Calculated properties

Ir2NbTi5 (No. 115) by DFT (r2SCAN) → electric field gradient Vzz at Ir -4.36 ×10²¹ V/m², asymmetry parameter of the electric field gradient at Ir 0.02
PdPt3In4 (R3) by DFT (r2SCAN) → electric field gradient Vzz at Pt -1.51 ×10²¹ V/m², asymmetry parameter of the electric field gradient at Pt 0.81
PdPtAgB (R3m) by DFT (r2SCAN) → electric field gradient Vzz at Pt -7.30 ×10²¹ V/m², asymmetry parameter of the electric field gradient at Pt 0.00
Hg2KF7 (No. 65) by DFT (r2SCAN) → electric field gradient Vzz at Hg 11.2 ×10²¹ V/m², asymmetry parameter of the electric field gradient at Hg 0.43
ZnPtCaGe2 (No. 119) by DFT (r2SCAN) → electric field gradient Vzz at Pt -2.89 ×10²¹ V/m², asymmetry parameter of the electric field gradient at Pt 0.00
Sr2AuGa4Al3 (P-4m2) by DFT (r2SCAN) → electric field gradient Vzz at Au -8.18 ×10²¹ V/m², asymmetry parameter of the electric field gradient at Au 0.00
La5Ru2Pt (I4/mcm) by DFT (r2SCAN) → electric field gradient Vzz at Pt -10.5 ×10²¹ V/m², asymmetry parameter of the electric field gradient at Pt 0.00
NiPt2Zn3 (P4/mmm) by DFT (r2SCAN) → electric field gradient Vzz at Ni 0.03 ×10²¹ V/m², electric field gradient Vzz at Pt 16.4 ×10²¹ V/m², asymmetry parameter of the electric field gradient at Pt 0.00